Crystal; Space group; Case; Method; Remark; Result
ZnPt3V2; P4/mmm, No. 123; (110) surface plane, 3.8 Å film; BEEF-vdW; -; density of states N(E) averaged over approximately EF ± 0.2 eV 1.204 states/eV per atom
W3Ti; R-3m, No. 166; (0001) surface plane, 4.6 Å film; hybrid DFT (HSE06); -; density of states N(E) averaged over approximately EF ± 0.2 eV 1.024 states/eV per atom
SnZn2Mg3; P4/mmm, No. 123; -; DFT-PBEsol; -; density of states N(E) averaged over approximately EF ± 0.2 eV 0.381 states/eV per atom
Hf2Si; I4/mcm, No. 140; (100) surface plane, 9.8 Å film; HISS; -; density of states N(E) averaged over approximately EF ± 0.2 eV 0.468 states/eV per atom
Cu2AgNi; R3m, No. 160; (11-20) surface plane, 7.9 Å film; HISS; -; "density of states N(E) averaged over approximately EF ± 0.2 eV 0.242 states/eV per atom; spin polarization near EF 2.08 %; largest local magnetic moment (spin contribution) 0.994 Bohr magnetons"
Ga2CoIr; P4/mmm, No. 123; -; r2SCAN+rVV10; -; "density of states N(E) averaged over approximately EF ± 0.2 eV 0.282 states/eV per atom; average vF 6.058 10⁵ m/s; spin polarization near EF 26.95 %; largest local magnetic moment (spin contribution) 0.802 Bohr magnetons"
GaPd2Ca2; C2/c, No. 15; (100) surface plane, 19.1 Å film; DFT (r2SCAN); -; density of states N(E) averaged over approximately EF ± 0.2 eV 0.409 states/eV per atom
Pd12Mo; Im-3, No. 204; (001) surface plane, 3.7 Å film; DFT-PBEsol; -; density of states N(E) averaged over approximately EF ± 0.2 eV 1.601 states/eV per atom
Sc3YMg3; -; slab model of the (0001) surface, about 13 Å thick (on the ordered crystal's own axes), with Cd for the outermost Mg; DFT (r2SCAN); -; density of states N(E) averaged over approximately EF ± 0.2 eV 1.431 states/eV per atom
Ga5Co2Ba; Immm, No. 71; -; r2SCAN+rVV10; -; density of states N(E) averaged over approximately EF ± 0.2 eV 0.518 states/eV per atom
In2CuLa; -; slab model of the (001) surface, about 11 Å thick (on the ordered crystal's own axes), with Ga for the outermost In; DFT-PBEsol; -; density of states N(E) averaged over approximately EF ± 0.2 eV 0.706 states/eV per atom
Rh3Cr; P63/mmc, No. 194; (0001) surface plane, 8.4 Å film; DFT (r2SCAN); doubtful; "density of states N(E) averaged over approximately EF ± 0.2 eV 1.284 states/eV per atom; spin polarization near EF 14.62 %; largest local magnetic moment (spin contribution) 3.461 Bohr magnetons"
Ti2Nb3N5; C2/m; -; BLYP; -; density of states N(E) averaged over approximately EF ± 0.2 eV 0.444 states/eV per atom
Cu4NiRh; P4/mmm, No. 123; (110) surface plane, 7.3 Å film; DFT (r2SCAN); doubtful; density of states N(E) averaged over approximately EF ± 0.2 eV 0.937 states/eV per atom
Sr7Ca3; P-1; (001) surface, 10.2 Å film; r2SCAN+D3(BJ); -; density of states N(E) averaged over approximately EF ± 0.2 eV 1.261 states/eV per atom
SrMg2Ag4; -; (100) film, about 11 Å thick (on the ordered crystal's own axes), with Zn for the outermost Ag; DFT (r2SCAN); -; density of states N(E) averaged over approximately EF ± 0.2 eV 0.370 states/eV per atom